Calculated properties

SbSeI (space group Pnma) | r2SCAN+rVV10 | average phonon frequency of the Sb atoms 101 cm-1 | average phonon frequency of the Se atoms 142 cm-1 | average phonon frequency of the I atoms 71 cm-1
rock-salt europium(II) telluride | r2SCAN+rVV10 | mean vibrational frequency 90 cm-1 | equivalent Debye temperature for the first phonon frequency moment 173 K | largest gap in the phonon spectrum 0 cm-1 | energy of zero-point lattice vibrations 16.8 meV/atom | specific heat at constant volume at 298 K 0.175 kJ/(kg K); vs experiment: Debye temperature 189 K (NaCl type, from elastic constants)
columbite-type magnesium metavanadate (space group #60) | r²SCAN | average phonon frequency of the Mg atoms 291 cm-1 | average phonon frequency of the V atoms 357 cm-1 | average phonon frequency of the O atoms 463 cm-1
tavorite-type iron fluorosulfate (space group #15) | r2SCAN+U | average phonon frequency of the Fe atoms 255 cm-1 | average phonon frequency of the S atoms 688 cm-1 | average phonon frequency of the O atoms 517 cm-1 | average phonon frequency of the F atoms 302 cm-1
ordered Cs$_{0.5}$Rb$_{0.5}$CaBi (space group #99) | r2SCAN+rVV10 | average phonon frequency of the Cs atoms 50 cm-1 | average phonon frequency of the Rb atoms 53 cm-1 | average phonon frequency of the Ca atoms 160 cm-1 | average phonon frequency of the Bi atoms 63 cm-1
Cr4V2O9 (space group P-3c1) | r2SCAN+U | average phonon frequency of the Cr atoms 308 cm-1 | average phonon frequency of the V atoms 298 cm-1 | average phonon frequency of the O atoms 475 cm-1
Ba4Hf3O10 (space group I4/mmm) | r²SCAN | average phonon frequency of the Ba atoms 103 cm-1 | average phonon frequency of the Hf atoms 167 cm-1 | average phonon frequency of the O atoms 367 cm-1
BBa$_{3}$O$_{3}$Sb (space group #194) | r2SCAN+rVV10 | average phonon frequency of the Ba atoms 92 cm-1 | average phonon frequency of the Sb atoms 90 cm-1 | average phonon frequency of the B atoms 862 cm-1 | average phonon frequency of the O atoms 424 cm-1
Cu$_{2}$InO$_{4}$Sc (space group #164) | r²SCAN | average phonon frequency of the Cu atoms 158 cm-1 | average phonon frequency of the Sc atoms 261 cm-1 | average phonon frequency of the In atoms 177 cm-1 | average phonon frequency of the O atoms 457 cm-1
Ag$_{2}$GeHgS$_{2}$Te$_{2}$ (space group #5) | r2SCAN+rVV10 | average phonon frequency of the Ag atoms 71 cm-1 | average phonon frequency of the Hg atoms 55 cm-1 | average phonon frequency of the Ge atoms 188 cm-1 | average phonon frequency of the Te atoms 109 cm-1 | average phonon frequency of the S atoms 242 cm-1
CoMgO$_{6}$Sr$_{3}$ (space group #15) | r2SCAN+U | average phonon frequency of the Sr atoms 154 cm-1 | average phonon frequency of the Mg atoms 309 cm-1 | average phonon frequency of the Co atoms 343 cm-1 | average phonon frequency of the O atoms 394 cm-1
RbAg(NO3)2 (space group P2_1/c, #14) | r²SCAN | average phonon frequency of the Rb atoms 79 cm-1 | average phonon frequency of the Ag atoms 73 cm-1 | average phonon frequency of the N atoms 923 cm-1 | average phonon frequency of the O atoms 458 cm-1
copper bismuthate (space group #108) | r²SCAN | average phonon frequency of the Bi atoms 111 cm-1 | average phonon frequency of the Cu atoms 228 cm-1 | average phonon frequency of the O atoms 406 cm-1
InLa$_{2}$Rh$_{2}$ (space group #127) | r²SCAN | average phonon frequency of the La atoms 91 cm-1 | average phonon frequency of the Rh atoms 68 cm-1 | average phonon frequency of the In atoms 92 cm-1
Sc2TiVO6 (space group R3) | r2SCAN+U | average phonon frequency of the Sc atoms 275 cm-1 | average phonon frequency of the Ti atoms 311 cm-1 | average phonon frequency of the V atoms 262 cm-1 | average phonon frequency of the O atoms 432 cm-1
CuO$_{8}$TmW$_{2}$ (space group #13) | r²SCAN | average phonon frequency of the Tm atoms 124 cm-1 | average phonon frequency of the Cu atoms 114 cm-1 | average phonon frequency of the W atoms 194 cm-1 | average phonon frequency of the O atoms 463 cm-1